Calculations on Sr2CrVO6 (space group P4/mmm, No. 123) (P4/mmm-type order, 33% pairs of dissimilar atoms) with DFT-PBE yield a net spin moment of 0.22 μB per atom. With DFT-PBE, we obtain for τ-boride Nb2Co21B6 a net spin moment of 0.65 μB per atom. When Ni2MnGa (Fm-3m) is measured, the saturation moment per atom is 1.05 μB. With DFT-PBEsol, we obtain for cubic Heusler Ni2MnGa a net spin moment of 0.99 μB per atom. Calculations on NaFeH4 (space group Cmmm, No. 65) with rev-vdW-DF2 yield a net spin moment of 0.29 μB per atom. With DFT-PBEsol, we obtain for cesium chromium trichloride (space group P63/mmc, No. 194) (with the lattice vectors of CsCuCl3) a net spin moment of 0.80 μB per atom. Calculations on MoVS4 (space group P-6m2, No. 187) (biaxially strained by +3% in the (0001) plane) with LAK yield a net spin moment of 0.17 μB per atom. In experiments on Fe (Im-3m), the saturation moment per atom is 2.22 μB (from saturation magnetisation). Calculations on α-iron with DFT (LDA) yield a net spin moment of 2.05 μB per atom. Calculations on corundum-type manganese(III) oxide with DFT-PBE (remark: not the ground state) yield a net spin moment of 1.27 μB per atom. Calculations on In2RuFeO6 (space group R3, No. 146) with DFT-PBEsol yield a net spin moment of 0.35 μB per atom. Calculations on FeCo2Ni (space group P4/mmm) with DFT-PBE yield a net spin moment of 1.64 μB per atom. Calculations on SrPbRu2O6 (space group I-42m, No. 121) (biaxially strained by -0.5% in the (001) plane) with DFT-PBE yield a net spin moment of 0.36 μB per atom. Calculations on Cd5MnS5Se (space group P3m1, No. 156) (at a pressure of 0.5 GPa) with PBEsol0 yield a net spin moment of 0.42 μB per atom. Calculations on NaCdNiF6 (space group P-31c, No. 163) with PBE+U yield a net spin moment of 0.00 μB per atom. With DFT-PBE, we obtain for KTiOTe (space group Pmm2, No. 25) (biaxially strained by +1% in the (010) plane) a net spin moment of 0.27 μB per atom. As measured, MnSi (P213) has a saturation moment per atom of 0.2 μB (magnetization measurement). With DFT-PBE, we obtain for B20 manganese monosilicide a net spin moment of 0.49 μB per atom. With PBE+U, we obtain for Sr4MoVO8 (space group Cmmm, No. 65) a net spin moment of 0.21 μB per atom.